Relaxed structures from a DFT study of these cases:
- an N dangling bond (backed by two Si) with S in place of the N near the interface of SiO2 on Si3N4
- an N dangling bond (backed by two Si) near the interface of SiO2 on Si3N4

They can include metastable forms and reference structures, such as a clean host or a free molecule. Learned potentials proposed many of the starting structures, and made any amorphous part.

A periodic cell (H10N80O75SSi97, charge +2, net moment 2 μB), relaxed in r2SCAN:
263
Lattice="11.3 0 0 0 11.3 0 0.0291 0.0511 25.4063" pbc="T T T"
O 6.325 10.125 0.123
Si 6.903 8.607 0.236
N 1.841 6.475 0.299
Si 3.229 9.715 0.282
O 10.55 10.573 0.275
O 8.998 5.906 0.385
N 10.745 7.857 0.415
Si 9.662 2.244 0.61
O 5.005 5.938 0.795
N 4.215 8.363 0.799
O 11.105 2.942 0.897
N 1.695 9.262 0.855
Si 1.18 2.013 1
Si 6.132 4.809 1.059
N 3.796 11.131 1.082
N 8.317 3.074 1.206
Si 5.53 10.906 1.248
Si 3.506 3.822 1.275
Si 10.043 6.61 1.395
N 6.275 1.033 1.579
O 2.588 2.529 1.619
N 5.112 3.511 1.702
N 9.292 0.856 1.776
N 6.667 7.965 1.847
Si 10.658 11.111 1.824
Si 1.579 6.135 1.914
Si 7.796 1.581 1.998
N 11.258 5.514 1.951
N 0.713 0.872 2.161
N 2.76 4.961 2.298
N 7.129 5.267 2.413
Si 5.056 8.392 2.353
Si 1.327 9.185 2.545
Si 5.549 2.159 2.693
Si 8.066 3.873 2.711
N 11.004 9.768 2.832
N 5.207 10.049 2.77
Si 7.444 6.897 2.937
N 9.193 7.053 2.937
H 10.292 9.047 2.907
Si 3.764 11.03 2.873
N 1.526 7.54 3.04
N 7.123 2.53 3.359
Si 11.031 4.612 3.379
H 3.693 6.859 3.484
N 2.396 10.183 3.497
N 4.329 1.269 3.612
N 9.516 3.882 3.624
H 9.726 1.52 3.712
N 0.926 3.418 3.678
N 4.469 7.471 3.697
Si 0.739 1.69 3.762
Si 2.428 4.247 3.809
N 10.473 1.244 4.327
N 11.239 5.964 4.612
Si 9.741 6.684 4.575
N 6.908 7.22 4.62
N 2.489 5.68 4.695
Si 1.391 6.911 4.675
N 1.967 1.143 4.879
N 3.453 3.523 4.984
Si 3.536 1.861 5.075
H 7.513 2.388 5.131
Si 1.903 10.715 5.081
Si 5.299 7.148 5.16
Si 9.194 3.879 5.346
N 8.66 5.469 5.346
Si 10.27 0.238 5.627
N 0.346 10.412 5.689
N 8.168 2.624 5.894
N 9.324 7.772 5.869
Si 3.309 4.975 5.953
Si 7.884 6.776 5.988
N 4.873 5.657 6.07
H 11.296 4.473 6.217
N 1.858 7.7 6.176
N 3.102 10.142 6.211
H 5.62 10.673 6.22
N 10.599 3.745 6.282
N 8.945 10.646 6.257
N 4.221 1.528 6.648
N 5.094 8.249 6.553
Si 3.354 8.513 6.758
Si 9.35 9.072 6.913
Si 4.376 11.113 6.855
N 10.742 0.977 7.106
N 2.178 5.143 7.316
N 7.04 6.566 7.433
Si 0.322 10.805 7.386
Si 7.555 2.469 7.478
Si 10.664 2.615 7.499
Si 5.853 5.272 7.46
N 6.172 3.55 7.597
Si 1.783 6.788 7.702
N 6.853 0.856 7.846
N 7.75 9.168 7.788
Si 8.046 10.899 7.754
Si 6.382 8.142 7.89
Si 4.756 2.577 8.011
N 10.784 9.398 7.981
N 1.614 0.146 8.214
N 3.167 7.649 8.28
N 9.108 2.635 8.377
N 0.77 2.877 8.458
Si 1.983 4.065 8.618
N 4.337 10.777 8.572
N 3.418 3.25 8.837
N 4.96 5.558 8.865
N 0.531 6.974 8.914
Si 5.721 0.37 9.155
N 8.902 11.231 9.229
Si 1.184 1.427 9.274
Si 0.276 8.657 9.3
Si 2.753 10.841 9.329
Si 4.309 7.018 9.435
N 5.616 8.168 9.473
N 5.201 1.879 9.61
H 5.304 5.002 9.641
Si 9.401 1.542 9.661
N 1.819 9.492 9.905
S 9.708 4.723 10.02
N 1.688 4.858 10.129
N 11.052 1.177 10.218
Si 0.221 5.771 10.211
N 2.568 1.069 10.306
Si 3.723 2.382 10.33
N 6.458 10.674 10.285
Si 8.009 11.239 10.685
N 10.946 8.787 10.899
Si 5.856 9.168 10.854
N 8.338 1.673 10.981
N 3.834 6.517 11.018
H 8.795 7.217 11.036
Si 2.903 5.043 11.328
Si 1.236 9.222 11.485
N 3.669 3.503 11.672
Si 11.249 0.603 11.764
N 11.183 6.366 11.836
Si 9.976 7.651 11.778
O 7.028 8.8 11.947
N 4.442 9.198 11.904
Si 3.772 7.644 12.323
N 8.598 10.889 12.286
N 0.904 10.683 12.357
N 2.057 8.05 12.465
Si 8.76 1.324 12.592
O 2.202 5.425 12.755
N 10.442 1.596 12.857
O 5.582 4.709 12.964
Si 1.15 6.643 12.966
Si 7.366 9.981 13.054
N 6.002 11.092 13.063
Si 4.431 3.576 13.281
N 9.589 8.252 13.336
Si 4.543 10.241 13.34
O 3.185 11.128 13.538
O 5.149 2.197 13.66
N 4.652 7.047 13.74
H 10.242 8.957 13.665
O 7.764 1.8 13.756
Si 6.014 5.956 13.916
O 7.445 6.777 13.862
Si 1.647 10.773 13.918
Si 6.288 1.162 14.052
O 1.126 3.059 14.176
Si 11.284 1.939 14.294
O 0.79 6.887 14.532
Si 8.38 7.965 14.529
O 3.488 3.838 14.617
O 0.765 0.566 14.674
O 1.457 9.432 14.746
N 7.505 9.46 14.684
N 4.775 9.534 14.912
Si 4.478 7.895 15.244
O 6.214 5.172 15.327
O 10.212 2.358 15.382
Si 2.166 3.307 15.43
O 6.245 0.515 15.541
Si 1.49 8.003 15.505
Si 6.202 10.167 15.692
O 3.011 7.583 15.819
O 9.097 7.763 15.956
O 2.369 1.869 16.219
O 5.604 7.404 16.32
O 1.419 4.336 16.476
Si 6.304 5.978 16.727
O 10.43 5.76 16.846
O 0.792 8.217 16.928
Si 10.201 2.042 16.968
O 8.71 1.536 17.218
O 0.056 0.986 17.317
Si 9.265 6.802 17.252
O 6.096 9.926 17.293
Si 1.663 0.909 17.393
O 7.78 6.136 17.368
Si 0.152 4.68 17.48
O 1.939 10.584 17.465
O 5.422 5.13 17.734
O 10.548 3.377 17.778
Si 1.194 9.27 18.119
O 4.663 2.778 18.326
Si 7.913 1.783 18.593
O 7.239 3.254 18.598
O 6.78 0.692 18.741
O 2.247 1.596 18.735
Si 5.76 3.908 18.725
O 9.647 7.54 18.653
O 11.066 9.741 18.725
Si 5.786 10.752 18.669
O 4.33 0.144 18.786
O 0.603 5.217 18.92
Si 3.817 1.649 19.125
O 2.079 8.431 19.21
Si 9.957 8.877 19.539
O 9.006 1.501 19.739
O 8.541 9.61 19.78
O 6.006 9.832 19.988
O 5.695 4.615 20.168
O 3.843 6.594 20.205
Si 0.745 5.021 20.521
Si 2.514 7.5 20.487
O 3.947 2.153 20.65
O 1.84 3.84 20.703
Si 7.362 9.855 20.883
O 1.336 6.474 20.985
O 10.609 8.763 21.033
Si 4.832 5.631 21.079
Si 8.945 1.003 21.276
O 10.657 4.577 21.299
Si 3.139 3.272 21.486
O 7.646 11.334 21.536
O 10.224 0.08 21.627
O 2.913 8.5 21.71
O 3.973 4.578 21.977
O 5.819 6.53 21.97
O 7.3 8.712 22.03
O 8.944 2.431 22.052
Si 10.836 9.97 22.12
O 1.113 10.288 22.365
Si 10.046 3.563 22.452
O 2.672 2.455 22.776
Si 6.84 7.392 22.864
Si 2.196 9.237 22.941
O 11.286 2.67 22.961
O 8.127 6.482 23.274
O 10.122 9.434 23.469
Si 1.411 2.921 23.632
O 9.369 4.322 23.727
O 1.459 4.604 23.728
O 1.289 8.161 23.763
O 3.708 6.55 23.967
O 3.237 9.842 24.049
Si 8.352 5.363 24.433
N 6.147 7.766 24.395
Si 2.569 5.495 24.523
H 9.585 1.773 24.66
O 1.516 1.852 24.854
O 6.927 4.778 25.004
O 3.399 4.239 25.137
Si 4.723 7.161 25.106
Si 9.983 9.251 25.055
Si 1.096 7.983 25.347
O 8.475 8.884 25.388

A periodic cell (H10N80O75SSi97), relaxed in r2SCAN:
263
Lattice="11.3 0 0 0 11.3 0 0.0291 0.0511 25.4063" pbc="T T T"
O 6.323 10.118 0.136
N 1.834 6.468 0.312
Si 6.898 8.602 0.258
Si 3.232 9.719 0.305
O 10.548 10.564 0.281
O 9.007 5.9 0.381
N 10.74 7.843 0.419
Si 9.653 2.225 0.608
O 5.002 5.924 0.788
N 4.214 8.359 0.819
O 11.102 2.923 0.873
N 1.692 9.255 0.856
Si 1.178 1.997 0.999
Si 6.132 4.8 1.064
N 3.79 11.133 1.08
N 8.315 3.07 1.196
Si 3.501 3.815 1.28
Si 5.52 10.893 1.268
Si 10.041 6.599 1.416
N 6.27 1.028 1.565
O 2.584 2.52 1.603
N 9.276 0.842 1.745
N 5.108 3.503 1.692
Si 10.647 11.11 1.843
Si 1.572 6.125 1.933
N 6.665 7.951 1.851
Si 7.789 1.574 1.992
N 11.254 5.496 1.958
N 0.713 0.857 2.152
N 2.754 4.947 2.301
N 7.133 5.26 2.406
Si 5.062 8.404 2.385
Si 1.326 9.177 2.554
Si 5.541 2.146 2.687
Si 8.068 3.866 2.71
N 11 9.754 2.824
N 5.228 10.049 2.797
N 9.192 7.043 2.939
H 10.287 9.041 2.941
Si 3.772 11.009 2.875
Si 7.439 6.889 2.96
N 1.521 7.53 3.042
N 7.115 2.527 3.341
Si 11.027 4.598 3.399
H 3.708 6.843 3.499
N 2.398 10.168 3.495
N 4.325 1.265 3.608
N 9.513 3.855 3.623
N 0.923 3.398 3.664
N 4.47 7.472 3.711
Si 0.737 1.67 3.766
Si 2.421 4.232 3.821
H 9.724 1.736 3.894
N 10.467 1.189 4.293
N 11.241 5.957 4.612
Si 9.741 6.673 4.592
N 6.909 7.223 4.617
N 2.484 5.665 4.693
Si 1.397 6.905 4.691
N 1.97 1.124 4.867
N 3.447 3.513 4.987
Si 3.531 1.853 5.081
H 7.46 2.42 5.112
Si 1.903 10.695 5.085
Si 5.309 7.166 5.185
N 8.654 5.465 5.326
Si 9.171 3.88 5.359
Si 10.274 0.231 5.638
N 0.342 10.39 5.669
N 8.13 2.622 5.865
N 9.328 7.768 5.87
Si 3.308 4.976 5.964
Si 7.884 6.766 5.988
N 4.869 5.653 6.07
N 10.593 3.698 6.248
N 1.885 7.697 6.172
N 3.104 10.138 6.21
H 5.611 10.708 6.197
H 11.214 4.494 6.294
N 8.942 10.641 6.26
N 5.12 8.286 6.537
N 4.202 1.528 6.656
Si 3.391 8.506 6.757
Si 9.353 9.066 6.921
Si 4.374 11.112 6.854
N 10.782 0.971 7.09
N 2.179 5.149 7.325
N 7.029 6.558 7.42
Si 0.332 10.801 7.372
Si 7.542 2.438 7.464
Si 10.636 2.606 7.506
Si 5.848 5.261 7.454
N 6.156 3.532 7.588
Si 1.806 6.804 7.718
N 6.829 0.827 7.848
N 7.752 9.153 7.788
Si 8.039 10.883 7.754
Si 6.372 8.139 7.862
Si 4.735 2.584 8.013
N 10.789 9.403 7.981
N 1.627 0.126 8.21
N 9.061 2.525 8.317
N 3.2 7.654 8.273
N 0.77 2.855 8.434
Si 1.946 4.072 8.63
N 4.333 10.771 8.575
N 3.394 3.254 8.842
N 4.972 5.546 8.875
N 0.606 7.018 8.932
Si 5.71 0.367 9.155
Si 1.179 1.419 9.244
N 8.892 11.192 9.239
Si 0.284 8.655 9.3
Si 2.752 10.835 9.336
Si 4.316 7.013 9.424
N 5.627 8.161 9.471
Si 9.379 1.521 9.629
N 5.181 1.875 9.612
S 9.71 4.959 9.61
H 5.351 5.016 9.652
N 1.823 9.505 9.93
N 1.652 4.853 10.144
N 11.04 1.165 10.193
Si 0.133 5.766 10.18
N 2.548 1.069 10.312
Si 3.702 2.385 10.321
N 6.441 10.679 10.305
Si 8.004 11.224 10.681
Si 5.858 9.159 10.842
N 10.94 8.777 10.903
N 8.333 1.661 10.97
N 3.829 6.522 11.014
H 8.761 7.213 11.114
Si 2.875 5.053 11.311
Si 1.223 9.213 11.488
Si 11.257 0.603 11.733
N 3.66 3.51 11.671
Si 9.986 7.612 11.786
N 11.197 6.358 11.87
N 4.448 9.195 11.908
O 7.018 8.798 11.96
Si 3.763 7.645 12.315
N 8.594 10.887 12.29
N 0.887 10.679 12.365
N 2.064 8.07 12.498
Si 8.761 1.322 12.57
N 10.447 1.589 12.841
O 2.231 5.444 12.771
O 5.591 4.715 12.969
Si 1.151 6.647 12.964
Si 7.365 9.984 13.048
N 5.998 11.096 13.074
Si 4.428 3.586 13.257
Si 4.541 10.239 13.328
N 9.606 8.256 13.353
O 3.182 11.125 13.542
O 7.771 1.802 13.748
O 5.153 2.212 13.659
N 4.659 7.053 13.747
H 10.255 8.969 13.669
Si 6.018 5.965 13.913
O 7.45 6.786 13.892
Si 1.64 10.771 13.907
Si 6.291 1.173 14.04
O 1.122 3.066 14.173
Si 11.285 1.936 14.269
Si 8.395 7.984 14.527
O 3.494 3.839 14.615
O 0.813 6.883 14.551
O 0.777 0.577 14.677
N 7.509 9.474 14.688
O 1.45 9.452 14.776
N 4.777 9.545 14.915
Si 4.486 7.904 15.24
O 6.214 5.178 15.331
O 10.217 2.352 15.369
Si 2.17 3.314 15.413
O 6.248 0.534 15.541
Si 1.501 8.009 15.502
Si 6.207 10.183 15.675
O 3.025 7.605 15.838
O 9.09 7.791 15.976
O 2.375 1.882 16.221
O 5.605 7.413 16.334
O 1.422 4.34 16.47
Si 6.309 5.989 16.722
O 10.43 5.773 16.845
O 0.805 8.216 16.936
Si 10.207 2.048 16.951
O 8.718 1.541 17.218
O 0.062 0.998 17.324
Si 9.265 6.815 17.25
O 6.109 9.944 17.286
Si 1.67 0.919 17.384
O 7.785 6.139 17.374
Si 0.153 4.688 17.465
O 1.942 10.594 17.477
O 5.438 5.137 17.74
O 10.543 3.387 17.761
Si 1.2 9.273 18.118
O 4.681 2.785 18.332
Si 7.929 1.786 18.596
O 7.255 3.259 18.613
O 6.789 0.702 18.749
O 2.258 1.603 18.73
Si 5.776 3.917 18.729
O 9.652 7.538 18.663
O 11.072 9.74 18.732
Si 5.799 10.759 18.661
O 4.342 0.153 18.786
O 0.605 5.215 18.91
Si 3.826 1.657 19.122
O 2.086 8.442 19.218
Si 9.965 8.874 19.546
O 9.023 1.492 19.739
O 8.548 9.608 19.786
O 6.015 9.838 19.981
O 5.706 4.624 20.172
O 3.844 6.596 20.205
Si 0.746 5.021 20.511
Si 2.516 7.504 20.492
O 3.949 2.159 20.649
O 1.847 3.846 20.691
Si 7.366 9.854 20.887
O 1.334 6.475 20.973
O 10.614 8.759 21.04
Si 4.836 5.638 21.083
Si 8.958 0.999 21.278
O 10.658 4.577 21.285
Si 3.138 3.277 21.486
O 7.653 11.336 21.534
O 10.231 0.071 21.632
O 2.912 8.493 21.721
O 8.954 2.43 22.044
O 3.978 4.58 21.972
O 5.818 6.541 21.969
O 7.294 8.714 22.032
Si 10.841 9.96 22.139
O 1.118 10.276 22.372
Si 10.051 3.568 22.451
O 2.669 2.46 22.77
O 11.297 2.68 22.947
Si 6.834 7.397 22.884
Si 2.198 9.223 22.964
O 8.122 6.484 23.274
O 10.122 9.426 23.478
Si 1.415 2.928 23.641
O 9.365 4.333 23.707
O 1.462 4.611 23.719
O 1.284 8.147 23.771
O 3.703 6.552 23.977
O 3.24 9.827 24.059
Si 8.351 5.365 24.441
N 6.138 7.767 24.403
Si 2.565 5.499 24.54
H 9.574 1.783 24.645
O 1.516 1.848 24.845
O 6.924 4.779 24.997
O 3.388 4.233 25.137
Si 4.715 7.164 25.128
Si 9.981 9.243 25.074
Si 1.093 7.978 25.364
O 8.467 8.87 25.368

A periodic cell (H10N80O75SSi97, charge +2), relaxed in HSE06:
263
Lattice="11.3 0 0 0 11.3 0 0.0291 0.0511 25.4063" pbc="T T T"
Si 6.9 8.625 0.25
O 6.337 10.146 0.154
N 1.847 6.497 0.315
Si 3.245 9.744 0.296
O 10.527 10.59 0.302
O 9.025 5.913 0.387
N 10.753 7.881 0.44
Si 9.666 2.262 0.667
O 5.021 5.939 0.808
N 4.228 8.383 0.813
O 11.107 2.964 0.941
N 1.706 9.287 0.869
Si 1.186 2.046 1.036
Si 6.151 4.814 1.085
N 3.805 11.153 1.095
N 8.316 3.083 1.262
Si 3.525 3.841 1.297
Si 5.533 10.912 1.287
Si 10.05 6.627 1.408
N 6.293 1.037 1.631
O 2.59 2.562 1.657
N 5.128 3.52 1.732
N 9.308 0.88 1.833
Si 10.667 11.127 1.845
Si 1.589 6.161 1.929
N 6.67 7.973 1.853
N 11.27 5.538 1.965
Si 7.804 1.591 2.052
N 0.715 0.896 2.189
N 2.774 4.989 2.306
N 7.14 5.279 2.439
Si 5.068 8.426 2.371
Si 1.338 9.213 2.557
Si 5.56 2.165 2.728
Si 8.069 3.888 2.762
N 5.226 10.063 2.813
N 9.196 7.064 2.945
H 10.308 9.065 2.91
N 11.014 9.791 2.856
Si 3.779 11.026 2.881
Si 7.444 6.914 2.951
N 1.531 7.566 3.045
N 7.137 2.537 3.425
Si 11.042 4.639 3.389
H 3.737 6.841 3.479
N 2.392 10.211 3.522
N 4.335 1.276 3.634
H 9.754 1.513 3.704
N 0.935 3.444 3.688
N 9.533 3.907 3.656
N 4.468 7.5 3.705
Si 0.748 1.72 3.779
Si 2.435 4.263 3.805
N 10.483 1.309 4.37
N 11.245 5.991 4.621
Si 9.739 6.698 4.581
N 6.914 7.252 4.62
N 2.488 5.695 4.691
Si 1.399 6.933 4.667
N 1.97 1.178 4.903
N 3.469 3.546 4.977
Si 3.544 1.885 5.075
Si 1.899 10.751 5.1
H 7.644 2.368 5.194
Si 5.309 7.207 5.164
Si 9.255 3.936 5.377
N 8.67 5.492 5.374
Si 10.274 0.296 5.656
N 0.339 10.486 5.73
Si 3.339 5.003 5.929
N 9.32 7.803 5.863
N 8.262 2.661 5.98
Si 7.88 6.806 5.979
N 4.886 5.691 6.052
H 0.067 4.522 6.204
N 1.864 7.717 6.168
N 3.088 10.169 6.233
H 5.637 10.739 6.245
N 8.947 10.684 6.243
N 10.673 3.796 6.297
N 5.092 8.308 6.544
N 4.224 1.559 6.664
Si 3.363 8.529 6.758
Si 9.327 9.103 6.892
Si 4.367 11.135 6.852
N 10.66 1.02 7.197
N 2.21 5.152 7.301
Si 5.842 5.341 7.439
N 7.036 6.618 7.428
Si 0.285 10.831 7.421
Si 7.494 2.544 7.472
Si 10.788 2.662 7.491
N 6.162 3.605 7.599
Si 1.787 6.793 7.673
Si 8.063 10.947 7.728
Si 6.347 8.195 7.847
N 7.731 9.228 7.777
N 6.892 0.935 7.856
Si 4.765 2.592 8.014
N 10.753 9.41 7.985
N 1.599 0.15 8.228
N 3.138 7.667 8.282
N 0.864 2.869 8.453
N 9.332 2.941 8.601
Si 2.045 4.077 8.594
N 4.341 10.797 8.571
N 4.956 5.584 8.849
N 3.463 3.275 8.865
N 0.484 6.934 8.868
Si 5.722 0.387 9.149
N 8.914 0.018 9.203
Si 1.228 1.429 9.292
Si 0.258 8.632 9.272
Si 2.751 10.827 9.318
Si 4.29 7.036 9.41
N 5.592 8.193 9.447
N 5.227 1.896 9.612
H 5.322 5.046 9.623
Si 9.491 1.564 9.708
S 9.498 4.443 9.7
N 1.786 9.486 9.885
N 1.671 4.83 10.101
Si 0.196 5.692 10.108
N 2.605 1.053 10.302
N 11.109 1.201 10.261
Si 3.744 2.377 10.333
N 6.473 10.685 10.261
Si 8.013 11.273 10.665
Si 5.847 9.171 10.827
H 8.786 7.143 10.891
N 10.926 8.739 10.871
N 8.38 1.688 10.99
N 3.817 6.492 10.99
Si 2.891 5.023 11.305
Si 1.207 9.19 11.457
N 3.648 3.485 11.673
N 11.107 6.258 11.723
Si 9.936 7.584 11.692
Si 11.253 0.582 11.791
O 7.028 8.792 11.902
N 4.432 9.168 11.886
Si 3.747 7.612 12.293
N 0.891 10.643 12.347
N 8.589 10.884 12.26
N 2.015 7.995 12.406
Si 8.762 1.307 12.604
O 2.151 5.387 12.713
N 10.44 1.561 12.882
Si 1.087 6.593 12.883
O 5.558 4.667 12.961
Si 7.36 9.957 13.021
N 5.99 11.058 13.039
Si 4.405 3.542 13.282
N 9.543 8.182 13.25
Si 4.537 10.198 13.322
H 10.195 8.899 13.548
O 3.176 11.076 13.521
O 5.124 2.158 13.643
O 7.739 1.777 13.742
N 4.629 7.013 13.706
O 7.414 6.738 13.815
Si 5.987 5.924 13.895
Si 1.642 10.727 13.903
Si 6.268 1.127 14.031
O 1.101 3.036 14.2
Si 11.284 1.898 14.319
O 0.73 6.859 14.451
Si 8.359 7.914 14.478
O 3.464 3.801 14.614
N 7.498 9.418 14.646
O 0.784 0.53 14.663
O 1.431 9.38 14.703
N 4.769 9.489 14.889
Si 4.448 7.852 15.212
O 6.198 5.156 15.308
O 10.198 2.29 15.395
Si 2.147 3.286 15.447
Si 1.451 7.949 15.45
O 6.236 0.47 15.511
O 2.972 7.523 15.743
Si 6.195 10.124 15.667
O 9.088 7.698 15.894
O 2.342 1.855 16.238
O 5.559 7.367 16.302
O 1.409 4.33 16.479
Si 6.278 5.952 16.712
O 10.408 5.734 16.861
O 0.795 8.181 16.89
Si 10.197 2.005 16.985
O 8.707 1.515 17.239
Si 9.24 6.785 17.231
O 0.052 0.951 17.334
O 7.751 6.135 17.345
O 6.086 9.903 17.27
Si 1.657 0.874 17.407
Si 0.14 4.66 17.488
O 1.93 10.549 17.452
O 5.409 5.087 17.71
O 10.551 3.348 17.768
Si 1.193 9.225 18.095
O 4.647 2.76 18.358
Si 7.901 1.765 18.606
O 7.22 3.229 18.6
O 9.609 7.542 18.622
O 6.779 0.662 18.722
O 2.247 1.547 18.747
Si 5.748 3.891 18.73
O 11.069 9.689 18.706
Si 5.787 10.725 18.655
O 4.336 0.122 18.786
O 0.591 5.183 18.927
Si 3.812 1.617 19.147
O 2.08 8.394 19.187
Si 9.947 8.859 19.534
O 8.983 1.499 19.759
O 8.54 9.599 19.781
O 6.013 9.809 19.971
O 5.702 4.631 20.153
O 3.845 6.594 20.223
Si 0.744 5.001 20.529
Si 2.51 7.49 20.489
O 3.927 2.118 20.671
O 1.844 3.83 20.713
Si 7.359 9.841 20.882
O 1.332 6.46 20.969
O 10.596 8.759 21.029
Si 4.839 5.627 21.085
Si 8.938 0.991 21.292
O 10.659 4.56 21.306
Si 3.138 3.258 21.5
O 7.639 11.319 21.535
O 10.215 0.064 21.628
O 2.887 8.499 21.708
O 3.99 4.557 21.965
O 5.821 6.518 21.983
O 7.289 8.7 22.024
O 8.959 2.412 22.073
Si 10.832 9.959 22.126
O 1.107 10.28 22.36
Si 10.048 3.557 22.47
O 2.669 2.464 22.799
Si 6.835 7.39 22.879
O 11.294 2.689 22.995
Si 2.194 9.241 22.953
O 8.119 6.483 23.288
O 10.133 9.441 23.486
Si 1.42 2.946 23.661
O 9.358 4.327 23.724
O 1.477 4.623 23.748
O 1.289 8.175 23.783
O 3.72 6.556 23.995
O 3.232 9.85 24.057
Si 8.359 5.37 24.448
N 6.148 7.782 24.405
Si 2.581 5.51 24.552
H 9.585 1.795 24.716
O 1.52 1.894 24.892
O 6.947 4.778 25.034
Si 4.733 7.173 25.134
Si 9.982 9.264 25.073
O 3.404 4.249 25.161
Si 1.106 8.008 25.369
O 8.474 8.887 25.387
